Calculated properties

At the r2SCAN+rVV10 level, the reaction Zn-O + H2O → Zn-OH + H-O of one molecule with one Zn-O bond in ZnSnO3 in the amorphous state (one 2.01 Å bond, chosen for its low-lying saddle point, between the attacked Zn (bonded to 4 O) and the leaving O (bonded to 2 Sn and 1 Zn, at 98° and 132° to the bond)) (remark: a learned potential made the glass; other bonds change too; includes a lasting rearrangement of the glass) shows a zero-point correction ΔE_ZPE for the intact molecule adjacent to the bond before reaction (vs. isolated molecule and pristine glass) of 0.10 eV, a zero-point vibrational energy (ZPVE) correction to the saddle-point energy relative to the free molecule and the gas-free glass of 0.10 eV and a zero-point energy correction to the reaction energy (relative to the free gas and the empty glass) of 0.13 eV.
According to harmonic transition-state theory on rev-vdW-DF2, the reaction CH3C(CH)O* → CH2C(CH)O* + H* on Al/Cu-terminated η2-CuAl(001) (axes b < c < a) (remark: this method missed its lab check on barriers) has a log10 kf(200 °C) in s⁻¹ of -0.7, a log10 kf(300 °C) in s⁻¹ of 1.5, a log10 kf(400 °C) in s⁻¹ of 3.1 and a log10 kb (s⁻¹ per site, unit coverages) at 300 °C of 4.3.
According to HSE06-D3(BJ)//r2SCAN+rVV10, the reaction O-CrO2Cl* + H2O → O-CrO2(OH)* + HCl (co-reactant's ligand exchange; following O-H* + CrO2Cl2 → O-CrO2Cl* + HCl; the grafted Cr is bonded to one O of the surface) on hydroxylated α-cristobalite SiO2(101) with 4.9 single silanols per nm² (lateral cell area of 1.63 nm²) (remark: r2SCAN+rVV10 missed its lab check on barriers) has a ΔE‡ (from the adsorbed state) of 0.85 eV, an energy of the transition state above the separated reactants of 0.19 eV, an energy barrier of the reverse surface reaction, from adsorbed products of 0.30 eV and an overall kinetic barrier for reaction and desorption (largest cumulative climb between any state and a later one) of 0.93 eV.
According to r2SCAN, a pair made of a Ti atom occupying a Hf lattice site and a S atom occupying an O lattice site (Ti_Hf–S_O) in baddeleyite-type HfO2 (lowest formation energy configuration for each q) (remark: its two charges lie on unlike sites or axes; not checked against measurements) has a trap level Et − Ev (-/2-) of 4.34 eV, a rate of change with pressure of ET − EV for the (-1/-2) level of -6 meV/GPa and a d[EC − ε(-1/-2)]/dP of 12 meV/GPa.
According to r2SCAN with HSE06 band edges, an Ag interstitial (Ag_i) in zinc-blende BP (F-43m, No. 216) (chemical potentials referenced to the elemental phases) (remark: a lower state may be missing; not checked against measurements) has a ΔHf (EF = E_VBM + Eg/2) of 8.03 eV and a ground-state defect charge for EF − EV = Eg/2 of 1 e.
At the r2SCAN level, an O atom (bonded to 2 In and 1 Ga; 3.29 Å from the defect) at an O vacancy holding two H (charge +2; as one H on metal and a hydroxyl; the missing O was bonded to 2 In and 1 Ga; nearest metals Ga at 1.9 Å, In at 2.2 Å, In at 2.2 Å, In at 3.4 Å and In at 3.7 Å) in amorphous In-Ga-O with In:Ga = 2:1 (remark: not checked against measurements; a learned potential made the glass; without the cell's charged background, about 0.2 eV higher per unit of positive charge; with the core hole its sign may differ) shows an initial-state contribution to the O 1s binding energy shift from the average over O atoms in the defect-free film of -0.04 eV and an initial-state O 1s core-level binding energy shift relative to the same atom in the defect-free structure of 0.11 eV.
According to PBEsol on rescaled r2SCAN geometries, a free-standing 1.13 nm thick (110) film of MoSi2 (I4/mmm) (5 atomic layers, with 5.6 Cl atoms/nm² adsorbed in an ordered layer on the top face, 300 K, current along [1-1-1]) (remark: not checked against measurements) has a Sharvin conductance per unit width of 5.91 G₀/nm, an area-normalized ballistic conductance of 0.405 ×10¹⁵ S/m², an area-normalized ballistic conductance relative to bulk of 2.60, a CRTA conductivity divided by the bulk value at identical τ of 1.59 and a G_bal/G_bal,clean along the same crystal direction of 1.18.
At the rev-vdW-DF2 level, the reaction Ni(CH2CHCH2)(Cp)* → Ni(Cp)* + CH2CHCH2* on Ni/Si-terminated NiSi(111) precovered with 1.7 CH2CHCH2 per nm² (1.16 nm² cell) (remark: this method missed its lab check on clean surfaces' barriers; only an estimate, as no saddle converged) shows an activation energy from the adsorbed reactant of 0.45 eV and a transition-state energy referenced to the vapor-phase reactant of -1.41 eV.
According to HSE06, a Co atom occupying a B lattice site (Co_B) in zinc-blende BN (charge -1, spin 3/2, about Td symmetry, nucleus: B with 4 N at 1.50 to 1.58 Å, 2.59 Å from the atom with the most spin, mean of 12 alike) has a CQ(¹¹B) of -0.62 MHz, a nuclear quadrupole coupling asymmetry η of 0.45, a Voronoi spin population of the atom of 0.008 electrons and a site-projected net spin of p character (PAW sphere) of -0.001 electrons.
At the ωB97X-D3(BJ) level, the transition state for the gas-phase protolysis reaction TaBr3I2 + HI → TaBr2I3 + HBr (on the singlet surface) shows an interatomic distance R(Ta-Br) of the cleaving bond of 2.70 Å, a Mayer bond order (MBO) of the Ta–Br bond being broken of 0.65, an interatomic distance R(H-I) of the cleaving bond of 1.84 Å, a Mayer bond order (MBO) of the H–I bond being broken of 0.51, a bond-forming Ta···I distance of 2.90 Å and a MBO of the forming Ta–I bond of 0.67.
According to a collision-limit estimate on ωB97M(2)//PBE0-D3(BJ), the gas-phase reaction Ti(OMe)3(OtBu) → Ti(OMe)3 + OtBu (remark: not checked against measurements) has a log₁₀ of the upper-bound high-pressure-limit rate coefficient in s⁻¹ at 200 °C of -24.7, a log₁₀ of the upper-bound high-pressure-limit rate coefficient in s⁻¹ at 300 °C of -16.9 and a log₁₀ of the upper-bound high-pressure-limit rate coefficient in s⁻¹ at 400 °C of -11.3.
At the HSE06 level, a pair made of a Si atom occupying a Zn lattice site and a Cu atom occupying a Zn lattice site (Si_Zn–Cu_Zn) in wurtzite ZnO (charge +2, spin 1/2, about C1 symmetry, nucleus: O with 4 Zn at 1.96 to 1.98 Å, 4.88 Å from the atom with the most spin) shows a ¹⁷O A-tensor eigenvalue of smallest magnitude of -0.68 MHz, an oxygen-17 hyperfine interaction tensor eigenvalue with the middle absolute value of -0.71 MHz, a principal component of A(¹⁷O) with the largest absolute value of -2.56 MHz and an A_iso^core(¹⁷O) of 0.45 MHz.